DFT results

r²SCANh run on CsKLi2Se4Ti (P2, monoclinic) (remark: doubtful: it includes the strain energy of another functional's geometry) finished: excess enthalpy over a mechanical mixture of C222 K2Li2TiSe4 and C222 Cs2Li2TiSe4 = 3.483 meV per atom